Computed values

An O atom (neighbours Ga at 1.86 Å (which has 4 O), Ga at 1.90 Å (4 O), Zn at 2.10 Å (4 O)) in amorphous InGaZnO4 generated with a cooling rate of 270 K/ps (quenched sample no. 8, free of defects) was studied in LAK ΔSCF on r2SCAN geometries (remark: not checked against measurements; a learned potential made the glass), where its O 1s core-level binding energy shift relative to the O average in the defect-free film equals 0.78 eV.